Computed values

CaTiPt₂Ga₂ [P3̄m1, no. 164] by r2SCAN => total DOS at the Fermi energy calculated with SOC 0.54 per eV per atom
Au₆SnBi [Pmm2, no. 25] by r2SCAN => total DOS at the Fermi energy calculated with SOC 0.32 per eV per atom
TaVMo [P4/nmm] by r2SCAN => total DOS at the Fermi energy calculated with SOC 1.03 per eV per atom
La8PtP3Te4 [R-3m] by r2SCAN+rVV10 => total DOS at the Fermi energy calculated with SOC 0.45 per eV per atom
PtCuZn₂ [I4/mmm, no. 139] by r2SCAN => total DOS at the Fermi energy calculated with SOC 0.29 per eV per atom, cohesive energy per atom with spin-orbit coupling (SOC) 3.38 eV per atom
Pt₆AuGa [P4/mmm, no. 123] by r2SCAN => total DOS at the Fermi energy calculated with SOC 0.91 per eV per atom
Zr5RhSb3 [P63/mcm] by r2SCAN => total DOS at the Fermi energy calculated with SOC 0.87 per eV per atom
HfRuRhGe [I4̄m2, no. 119] by r2SCAN => total DOS at the Fermi energy calculated with SOC 0.25 per eV per atom
TaNi₉In₂ [P4/mmm, no. 123] by r2SCAN => total DOS at the Fermi energy calculated with SOC 0.55 per eV per atom
SnSbO4 [I41md] by r2SCAN => total DOS at the Fermi energy calculated with SOC 0.10 per eV per atom
Hf2AgAu3 [P4mm] by r2SCAN => total DOS at the Fermi energy calculated with SOC 0.30 per eV per atom
La₃CTe [Pnma, no. 62] by r2SCAN+rVV10 => total DOS at the Fermi energy calculated with SOC 0.40 per eV per atom